Simulation summary

Ga2Pt4MgLa [R-3m, #166] by r2SCAN meta-GGA → nearest-neighbour Mg–Pt distance 2.56 Å, nearest-neighbour Pt–Ga distance 2.57 Å, nearest-neighbour La–Pt distance 3.13 Å
In5Sb [P-62m] by r2SCAN meta-GGA → shortest In–In distance 3.32 Å, nearest-neighbour In–Sb distance 3.33 Å
PrLi3As2 [P-3m1, #164] by r2SCAN meta-GGA → nearest-neighbour Li–As distance 2.58 Å, shortest Li–Li distance 2.68 Å, nearest-neighbour Pr–As distance 3.08 Å
In2(C2O4)3·6H2O [P21/c, #14] by r2SCAN+rVV10 → nearest-neighbour H–O distance 0.97 Å, nearest-neighbour C–O distance 1.24 Å, nearest-neighbour In–O distance 2.17 Å
Cs2Tl2Te2Se [C2/m] by r2SCAN+rVV10 → nearest-neighbour Tl–Se distance 2.73 Å, nearest-neighbour Tl–Te distance 3.07 Å, nearest-neighbour Cs–Se distance 3.56 Å
Pd6CaSb [P4/mmm, #123] by r2SCAN meta-GGA → shortest Pd–Pd distance 2.79 Å, nearest-neighbour Pd–Sb distance 2.79 Å, nearest-neighbour Ca–Pd distance 2.89 Å
Li2CaMnCl6 [R3] by r2SCAN+U → nearest-neighbour Li–Cl distance 2.47 Å, nearest-neighbour Mn–Cl distance 2.53 Å, nearest-neighbour Ca–Cl distance 2.70 Å
NpCs2Br2Cl4 [I4/mmm, #139] by r2SCAN+U → nearest-neighbour Np–Cl distance 2.61 Å, nearest-neighbour Np–Br distance 2.78 Å, nearest-neighbour Cs–Cl distance 3.85 Å
CoTiZr4 [P4/mcc, #124] by r2SCAN meta-GGA → nearest-neighbour Zr–Co distance 2.67 Å, shortest Ti–Ti distance 2.80 Å
Cs2GeVF6 [Fm-3m, #225] by r2SCAN+U → nearest-neighbour V–F distance 2.12 Å, nearest-neighbour Ge–F distance 2.27 Å, nearest-neighbour Cs–F distance 3.10 Å
PuAgRbCl5 [C2/c, #15] by r2SCAN+rVV10 → nearest-neighbour Ag–Cl distance 2.57 Å, nearest-neighbour Pu–Cl distance 2.70 Å, nearest-neighbour Rb–Cl distance 3.21 Å
Ti2Zn2CaO7 [Imm2, #44] by r2SCAN meta-GGA → nearest-neighbour Ti–O distance 1.80 Å, nearest-neighbour Zn–O distance 1.99 Å, nearest-neighbour Ca–O distance 2.34 Å
PtPdRhSb [P4/nmm, #129] by r2SCAN meta-GGA → nearest-neighbour Rh–Sb distance 2.70 Å, nearest-neighbour Pd–Pt distance 2.77 Å
BaGeAs2 [C2/c, #15] by r2SCAN+rVV10 → nearest-neighbour Ge–As distance 2.42 Å, nearest-neighbour Ba–As distance 3.20 Å
MgSrK2Cl6 [P21/c, #14] by r2SCAN+rVV10 → nearest-neighbour Mg–Cl distance 2.50 Å, nearest-neighbour Sr–Cl distance 2.84 Å, nearest-neighbour K–Cl distance 3.11 Å
Mn4Ni15Sb [P4/mmm] by r2SCAN meta-GGA → nearest-neighbour Mn–Ni distance 2.49 Å, shortest Ni–Ni distance 2.49 Å, nearest-neighbour Ni–Sb distance 2.54 Å
MnCaBaF7 [P21/c, #14] by r2SCAN+U → nearest-neighbour Mn–F distance 1.83 Å, nearest-neighbour Ca–F distance 2.20 Å, nearest-neighbour Ba–F distance 2.59 Å
CuYCa2 [P4mm, #99] by r2SCAN meta-GGA → nearest-neighbour Y–Cu distance 2.92 Å, nearest-neighbour Ca–Cu distance 3.18 Å, shortest Ca–Ca distance 3.59 Å
AlCu4Zr [P6/mmm, #191] by r2SCAN meta-GGA → shortest Cu–Cu distance 2.38 Å, nearest-neighbour Cu–Al distance 2.71 Å, nearest-neighbour Zr–Cu distance 2.87 Å
In9Ni2Ca [P6/mmm, #191] by r2SCAN meta-GGA → nearest-neighbour Ni–In distance 2.52 Å, nearest-neighbour Ca–In distance 3.76 Å
Fe2CoIr3 [Cmmm] by r2SCAN meta-GGA → nearest-neighbour Co–Ir distance 2.57 Å, nearest-neighbour Fe–Ir distance 2.58 Å
Y2HoSmN4 [P2/m, #10] by r2SCAN meta-GGA → nearest-neighbour Y–N distance 2.44 Å, nearest-neighbour Ho–N distance 2.46 Å, nearest-neighbour Sm–N distance 2.49 Å
Ge2IBr3 [C2/m, #12] by r2SCAN+rVV10 → nearest-neighbour Ge–Br distance 2.61 Å, nearest-neighbour Ge–I distance 2.90 Å
GaRhNi2 [I-4m2, #119] by r2SCAN meta-GGA → nearest-neighbour Ni–Ga distance 2.54 Å, shortest Ni–Ni distance 2.54 Å, nearest-neighbour Ni–Rh distance 2.54 Å
C30H22Br8Cd2N4O12 [P-1, #2] by r2SCAN+rVV10 → nearest-neighbour N–Cd distance 2.28 Å
Al2ZnCu4Mg [P4/mmm, #123] by r2SCAN meta-GGA → nearest-neighbour Cu–Al distance 2.54 Å, nearest-neighbour Cu–Zn distance 2.54 Å, nearest-neighbour Mg–Cu distance 2.62 Å
BaGeO3 (barium germanate) [P-62m, #189] by r2SCAN meta-GGA → nearest-neighbour Ge–O distance 1.72 Å, nearest-neighbour Ba–O distance 2.62 Å
Au4Ti [Immm, #71] by r2SCAN meta-GGA → shortest Au–Au distance 2.77 Å, nearest-neighbour Ti–Au distance 2.83 Å
Fe3Mn [Fm-3m, #225] by r2SCAN meta-GGA → shortest Fe–Fe distance 2.53 Å, nearest-neighbour Mn–Fe distance 2.53 Å
cubic antiperovskite Sr3GeO [Pm-3m] by r2SCAN+rVV10 → nearest-neighbour Sr–O distance 2.51 Å, nearest-neighbour Sr–Ge distance 3.55 Å
Ag3Br2Cl2 [P-1, #2] by r2SCAN+rVV10 → nearest-neighbour Ag–Cl distance 2.57 Å, nearest-neighbour Ag–Br distance 2.66 Å
Mn2GeSe4 [I-4, #82] by r2SCAN+rVV10 → nearest-neighbour Ge–Se distance 2.38 Å, nearest-neighbour Mn–Se distance 2.51 Å